DFT results

Within Boltzmann equation in r2SCAN, with Ba's mass set to 87.6, barium aluminum tantalate (Ba2AlTaO6) (Fm-3m) (temperature: 300, grain: 20, mass of: Ba, mass: 87.6) is found to have a coherence fraction κ_C/(κ_P + κ_C) at 300 K from r2SCAN BTE calculations with one element's mass modified of 4.89 %, a four-phonon contribution to the total scattering rate of heat-carrying phonons at 300 K with one element's mass modified (BTE, r2SCAN) of 3.9 %, a Λ_50 at 300 K (phonon BTE, r2SCAN, mass of one element changed) of 35.6 nm, a lattice thermal conductivity along the a axis at 300 K from the Boltzmann transport equation in r2SCAN with the atomic mass of one element changed of 8.12 W/m-K, a b-direction κ_ph at 300 K from the Peierls–Boltzmann equation at the r²SCAN level, with one element assigned a different atomic mass of 8.12 W/m-K and a lattice thermal conductivity along the c axis at 300 K (BTE, r2SCAN, one element's mass modified) of 8.12 W/m-K.
Zn2SiS2 (Imm2) (temperature: 300, grain: 20, mass of: Zn, mass: 28.0) was studied in Boltzmann equation in r2SCAN, with Zn's mass set to 28, where its coherence fraction κ_C/(κ_P + κ_C) at 300 K from r2SCAN BTE calculations with one element's mass modified equals 2.01 %, its four-phonon contribution to the total scattering rate of heat-carrying phonons at 300 K with one element's mass modified (BTE, r2SCAN) equals 8.5 %, its Λ_50 at 300 K (phonon BTE, r2SCAN, mass of one element changed) equals 143.3 nm, its lattice thermal conductivity along the a axis at 300 K from the Boltzmann transport equation in r2SCAN with the atomic mass of one element changed equals 20.76 W/m-K, its b-direction κ_ph at 300 K from the Peierls–Boltzmann equation at the r²SCAN level, with one element assigned a different atomic mass equals 15.22 W/m-K and its lattice thermal conductivity along the c axis at 300 K (BTE, r2SCAN, one element's mass modified) equals 17.94 W/m-K.
Within Boltzmann equation in r2SCAN, with Ga's mass set to 27, La2GaAlO6 (R-3) (temperature: 300, mass of: Ga, mass: 27.0) is found to have a coherence fraction κ_C/(κ_P + κ_C) at 300 K from r2SCAN BTE calculations with one element's mass modified of 12.97 %, a four-phonon contribution to the total scattering rate of heat-carrying phonons at 300 K with one element's mass modified (BTE, r2SCAN) of 13.7 %, a Λ_50 at 300 K (phonon BTE, r2SCAN, mass of one element changed) of 2.7 nm, a lattice thermal conductivity along the a axis at 300 K from the Boltzmann transport equation in r2SCAN with the atomic mass of one element changed of 4.84 W/m-K, a b-direction κ_ph at 300 K from the Peierls–Boltzmann equation at the r²SCAN level, with one element assigned a different atomic mass of 4.84 W/m-K and a lattice thermal conductivity along the c axis at 300 K (BTE, r2SCAN, one element's mass modified) of 6.37 W/m-K.
CuAu-ordered Ga0.5Al0.5N (temperature: 300, mass of: Ga, mass: 27.0) was studied in Boltzmann equation in r2SCAN, with Ga's mass set to 27, where its coherence fraction κ_C/(κ_P + κ_C) at 300 K from r2SCAN BTE calculations with one element's mass modified equals 0.00 %, its four-phonon contribution to the total scattering rate of heat-carrying phonons at 300 K with one element's mass modified (BTE, r2SCAN) equals 2.0 %, its Λ_50 at 300 K (phonon BTE, r2SCAN, mass of one element changed) equals 182.4 nm, its lattice thermal conductivity along the a axis at 300 K from the Boltzmann transport equation in r2SCAN with the atomic mass of one element changed equals 239.83 W/m-K, its b-direction κ_ph at 300 K from the Peierls–Boltzmann equation at the r²SCAN level, with one element assigned a different atomic mass equals 239.83 W/m-K and its lattice thermal conductivity along the c axis at 300 K (BTE, r2SCAN, one element's mass modified) equals 230.04 W/m-K.
YSi8O (R-3m) (temperature: 300, mass of: Y, mass: 200.0) was studied in Boltzmann equation in r2SCAN, with Y's mass set to 200, where its coherence fraction κ_C/(κ_P + κ_C) at 300 K from r2SCAN BTE calculations with one element's mass modified equals 1.39 %, its four-phonon contribution to the total scattering rate of heat-carrying phonons at 300 K with one element's mass modified (BTE, r2SCAN) equals 5.8 %, its Λ_50 at 300 K (phonon BTE, r2SCAN, mass of one element changed) equals 54.7 nm, its lattice thermal conductivity along the a axis at 300 K from the Boltzmann transport equation in r2SCAN with the atomic mass of one element changed equals 37.93 W/m-K, its b-direction κ_ph at 300 K from the Peierls–Boltzmann equation at the r²SCAN level, with one element assigned a different atomic mass equals 37.93 W/m-K and its lattice thermal conductivity along the c axis at 300 K (BTE, r2SCAN, one element's mass modified) equals 8.10 W/m-K.
LiHfZrRh2CuSn2 (R3m) (temperature: 300, mass of: Hf, mass: 91.2) was studied in Boltzmann equation in r2SCAN+rVV10, with Hf's mass set to 91.2, where its coherence fraction κ_C/(κ_P + κ_C) at 300 K from r2SCAN BTE calculations with one element's mass modified equals 11.84 %, its four-phonon contribution to the total scattering rate of heat-carrying phonons at 300 K with one element's mass modified (BTE, r2SCAN) equals 20.6 %, its Λ_50 at 300 K (phonon BTE, r2SCAN, mass of one element changed) equals 12.6 nm, its lattice thermal conductivity along the a axis at 300 K from the Boltzmann transport equation in r2SCAN with the atomic mass of one element changed equals 2.15 W/m-K, its b-direction κ_ph at 300 K from the Peierls–Boltzmann equation at the r²SCAN level, with one element assigned a different atomic mass equals 2.15 W/m-K and its lattice thermal conductivity along the c axis at 300 K (BTE, r2SCAN, one element's mass modified) equals 2.35 W/m-K.
Within Boltzmann equation in r2SCAN+rVV10, with S's mass set to 79, MgS (F-43m) (temperature: 300, mass of: S, mass: 79.0) is found to have a coherence fraction κ_C/(κ_P + κ_C) at 300 K from r2SCAN BTE calculations with one element's mass modified of 0.38 %, a four-phonon contribution to the total scattering rate of heat-carrying phonons at 300 K with one element's mass modified (BTE, r2SCAN) of 14.8 %, a Λ_50 at 300 K (phonon BTE, r2SCAN, mass of one element changed) of 89.3 nm, a lattice thermal conductivity along the a axis at 300 K from the Boltzmann transport equation in r2SCAN with the atomic mass of one element changed of 36.17 W/m-K, a b-direction κ_ph at 300 K from the Peierls–Boltzmann equation at the r²SCAN level, with one element assigned a different atomic mass of 36.17 W/m-K and a lattice thermal conductivity along the c axis at 300 K (BTE, r2SCAN, one element's mass modified) of 36.17 W/m-K.
tetragonal rutile stannic oxide (temperature: 300, mass of: Sn, mass: 72.6) was studied in Boltzmann equation in r2SCAN, with Sn's mass set to 72.6, where its coherence fraction κ_C/(κ_P + κ_C) at 300 K from r2SCAN BTE calculations with one element's mass modified equals 0.41 %, its four-phonon contribution to the total scattering rate of heat-carrying phonons at 300 K with one element's mass modified (BTE, r2SCAN) equals 4.1 %, its Λ_50 at 300 K (phonon BTE, r2SCAN, mass of one element changed) equals 71.7 nm, its lattice thermal conductivity along the a axis at 300 K from the Boltzmann transport equation in r2SCAN with the atomic mass of one element changed equals 42.38 W/m-K, its b-direction κ_ph at 300 K from the Peierls–Boltzmann equation at the r²SCAN level, with one element assigned a different atomic mass equals 42.38 W/m-K and its lattice thermal conductivity along the c axis at 300 K (BTE, r2SCAN, one element's mass modified) equals 65.11 W/m-K.